Calculated properties

Q: What does DFT-LDA give for BaSnGe₂ [Cmcm]?
A: The formation energy per atom is -0.46 eV atom⁻¹.

Task: estimate the DFT-LDA result for Cd₂SnO₄ (dicadmium stannate) [Pbam].
Answer: formation energy per atom -1.66 eV atom⁻¹

Q: What does SevenNet-0 (machine-learned potential) give for Na₆I₅Cl [C2/m]?
A: The formation energy per atom is -1.46 eV atom⁻¹.

Q: What does MACE-MPA-0 (machine-learned potential) give for NaGaSiGeO6 [C2]?
A: The formation energy per atom is -2.26 eV atom⁻¹.

Task: estimate the SevenNet-0 (machine-learned potential) result for LaPd₂As₂ [I4/mmm].
Answer: formation energy per atom -0.92 eV atom⁻¹

Q: What does SevenNet-l3i5 (machine-learned potential) give for Li₂TaNbO₆ [C2]?
A: The formation energy per atom is -2.55 eV atom⁻¹.

Q: What does DFT-LDA give for Li₄Zn₄AsP₃ [P4̄3m]?
A: The formation energy per atom is -0.57 eV atom⁻¹.

Task: estimate the DFT-LDA result for Ti4Fe5CoGa2 [Amm2] (remark: doubtful: it includes the strain energy of another functional's geometry).
Answer: formation energy per atom -0.40 eV atom⁻¹

Q: What does PET-OMat-S (machine-learned potential) give for InGaAsSb [R3m]?
A: The formation energy per atom is -0.12 eV atom⁻¹.

Q: What does DFT-LDA give for 1T-hafnium(IV) selenide?
A: The formation energy per atom is -1.33 eV atom⁻¹.

Task: estimate the LAK result for Ca3AsBr3 [Pm-3m].
Answer: formation energy per atom -2.10 eV atom⁻¹

Task: estimate the DFT (PBE) result for SnSiO4 [Pnc2] (remark: doubtful: it includes the strain energy of another functional's geometry).
Answer: formation energy per atom -2.01 eV atom⁻¹